DFT results

Crystal  Space group  Method  Result
FeSi-type osmium monosilicide  P2<sub>1</sub>3  Boltzmann equation in r²SCAN  wave-like tunneling fraction of the lattice thermal conductivity at 300 K from the Boltzmann transport equation with r2SCAN 0.46 %; lattice thermal conductivity anisotropy ratio κ<sub>max</sub>/κ<sub>min</sub> at 300 K (BTE, r2SCAN) 1.00; κ<sub>lat</sub> along the lowest-conductivity axis (T = 300 K, BTE, r²SCAN) 18.08 W/(m K); average frequency-normalised phonon linewidth at 300 K (Boltzmann transport, r2SCAN) 0.48 %; Tr(κ<sub>L</sub>)/3 at 300 K from DFT (r2SCAN) and the Boltzmann transport equation 18.08 W/(m K); r2SCAN orientationally averaged lattice thermal conductivity κ<sub>lat</sub> for 50 nm grains at 300 K 8.5 W/(m K)
CsLiZnTe2  I-4m2  Boltzmann equation in r²SCAN+rVV10  wave-like tunneling fraction of the lattice thermal conductivity at 300 K from the Boltzmann transport equation with r2SCAN 3.00 %; lattice thermal conductivity anisotropy ratio κ<sub>max</sub>/κ<sub>min</sub> at 300 K (BTE, r2SCAN) 1.69; κ<sub>lat</sub> along the lowest-conductivity axis (T = 300 K, BTE, r²SCAN) 1.25 W/(m K); average frequency-normalised phonon linewidth at 300 K (Boltzmann transport, r2SCAN) 1.80 %; direction-averaged lattice thermal conductivity κ<sub>L</sub> at 300 K from dispersion-corrected r2SCAN 1.83 W/(m K)